{"compound": "RbCsAu4P2", "space_group": "F222", "method": "revPBE0", "median optical transition energy [eV]": 4.405}
{"compound": "Na2LiIrCl6", "space_group": "R3", "method": "DD-r2SCANH", "calculated largest energy gap near the Fermi level [eV]": 5.891, "calculated energy separation between the highest filled and lowest empty states [eV]": 5.891}
{"compound": "Ga4Ta3NbO16", "space_group": "C2", "method": "PBEsol", "formation enthalpy [eV per atom]": -2.51}
{"compound": "PdPtSn", "space_group": "P-62m", "method": "vdW-DF-cx", "remark": "doubtful", "density of states within about 0.4 eV of the Fermi energy [states/eV per atom]": 0.284}
{"compound": "Mg3Au2Zn2", "space_group": "Cmmm", "method": "rev-vdW-DF2", "remark": "doubtful", "density of states within about 0.4 eV of the Fermi energy [states/eV per atom]": 0.258}
{"compound": "(111)-oriented Rb2RuI6 surface", "space_group": "Fm-3m", "system": "12.7 Å thick layer", "method": "MACE-MPA-0 (machine-learned potential)", "surface energy γ [J/m^2]": 0.04}
{"compound": "(010)-oriented RuNi5 surface", "space_group": "Pmmn", "system": "15.0 Å thick layer", "method": "r2SCAN", "surface energy γ [J/m^2]": 2.40}
{"compound": "Au2Zn3Sn2", "space_group": "P63/mmc", "system": "Cu_Au center (11-fold site), 1 out of 12", "method": "r2SCAN+SOC", "remark": "doubtful: it includes the strain energy of another functional's geometry", "ΔE_sub [eV]": 0.46}
{"compound": "Ir4InSe8", "space_group": "I-4m2", "system": "Pt_Ir center, 1 out of 8", "method": "r2SCAN", "density of states within about 0.4 eV of the Fermi energy [states/eV per atom]": 0.430}
{"compound": "Ca3CuN2O", "space_group": "P4/mmm", "method": "MACE-MPA-0 (machine-learned potential)", "mean atomic volume [Å³/atom]": 15.2}
{"compound": "YB6", "space_group": "Pm-3m", "system": "Gd substituting for Y, 1 in 8", "method": "PET-OMat-S (machine-learned potential)", "ΔE_sub [eV]": -0.38}
{"compound": "Hf2SnSe6", "system": "tin-site vanadium in a sheet, 1 out of 4", "method": "r2SCAN+rVV10", "CBM depth below vacuum [eV]": 5.81}
{"compound": "In3Ga5P7As", "space_group": "Cm", "system": "Ge_Ga center (site 2 of 5), 1 out of 10", "method": "r2SCAN+D3(BJ)-ATM", "remark": "doubtful: the moment doesn't fit the electron count, so bands are partly filled on this k-mesh", "total spin magnetic moment of the cell [μB]": 0.553, "largest single-site spin moment (m_max) [μB]": 0.088}
{"compound": "Mn2AlSi", "space_group": "I4/mmm", "method": "PBEsol", "remark": "without LO-TO splitting", "top zone-centre optical mode [cm^-1]": 394}
{"compound": "Mg3CuAl3Ge2", "space_group": "P-62m", "method": "PBEsol+D3(BJ)", "mean atomic volume [Å³/atom]": 16.5}
{"compound": "Ti3Ge2", "space_group": "P4/mbm", "method": "optB86b-vdW", "density of states within about 0.2 eV of the Fermi energy [states/eV per atom]": 0.906}
{"compound": "ordered Ga0.625Al0.375As", "space_group": "P-4m2", "system": "Sn_Ga center (site 2 of 2), 1 out of 20", "method": "HSE06", "calculated energy separation between the highest filled and lowest empty states [eV]": 0.000}
{"compound": "(11-20)-oriented Ba2PI surface", "space_group": "R-3m", "system": "7.0 Å thick layer", "method": "r2SCAN", "valence band maximum below the vacuum level [eV]": 2.94}
{"compound": "Ba3Ag2Sn2", "space_group": "C2/m", "method": "HSE12", "density of states within about 0.2 eV of the Fermi energy [states/eV per atom]": 0.440}
{"compound": "HfTe3Se", "space_group": "Ama2", "method": "r2SCAN", "mean atomic volume [Å³/atom]": 30.5}
{"compound": "Ga6Al2P4SbAs3", "space_group": "Cm", "method": "HSE06", "mean atomic volume [Å³/atom]": 22.3}
{"compound": "IrWO5", "space_group": "Amm2", "system": "N_O center (next to 2 Ir and 1 W), 1 out of 20", "method": "PBEsol", "density of states within about 0.4 eV of the Fermi energy [states/eV per atom]": 0.262}
{"compound": "SrMnGa2Ge", "space_group": "P2/m", "system": "Si_Ga center, 1 out of 12", "method": "PBEsol", "density of states within about 0.4 eV of the Fermi energy [states/eV per atom]": 0.500, "spin polarization P close to the Fermi level [%]": 11.42, "total spin magnetic moment of the cell [μB]": 1.606, "largest single-site spin moment (m_max) [μB]": 0.664}
{"compound": "(110)-oriented Ta4Rh surface", "space_group": "I4/m", "system": "5.0 Å thick layer", "method": "PBEsol", "density of states within about 0.2 eV of the Fermi energy [states/eV per atom]": 1.488}
{"compound": "TaPt2S3Se3", "space_group": "Cm", "system": "nanosheet, number of layers: 1", "method": "r2SCAN", "remark": "doubtful", "workfunction [eV]": 4.72}
{"compound": "(001)-oriented RhCu surface", "space_group": "I41/amd", "system": "11.1 Å thick layer", "method": "HSE06", "calculated energy band gap [eV]": 0.00}
{"compound": "Nb5W2Mo5", "space_group": "C2/m", "system": "niobium-site vanadium (next to 6 Mo, 6 Nb and 2 W), 1 out of 15", "method": "r2SCAN+SOC", "density of states within about 0.4 eV of the Fermi energy [states/eV per atom]": 0.597}
{"compound": "Nb14RuPt", "space_group": "Cmmm", "system": "neutral Pt_Nb center (site 2 of 6), supercell size: 32 atoms", "method": "HSE06", "density of states within about 0.4 eV of the Fermi energy [states/eV per atom]": 0.652}
{"compound": "Au4InSb", "space_group": "P2/c", "system": "Ni_Au center (site 1 of 2), 1 out of 16", "method": "HSE06", "density of states within about 0.4 eV of the Fermi energy [states/eV per atom]": 0.288}
{"compound": "(001)-oriented YNiO3 surface", "space_group": "Pnma", "system": "10.3 Å thick layer", "method": "r2SCAN", "net spin moment [μB per atom]": 0.20}
{"compound": "SrCa2In2As4", "space_group": "C2/m", "method": "r2SCAN", "E_mix (ref. Sr3In2As4 and Ca3In2As4, both C2/m) [meV per atom]": 5.966}
{"compound": "Ca2LaAu2", "space_group": "P4/mbm", "method": "HSE06", "calculated energy band gap [eV]": 0.00}